Al3BNAs2P (Cm) | GGA-PBEsol (remark: doubtful: it relaxed to a cell whose proportions differ from the given one's by over 8%) | E_mix (ref. Al3BNP3 and Al3BNAs3, both Cm): -19.31 meV atom⁻¹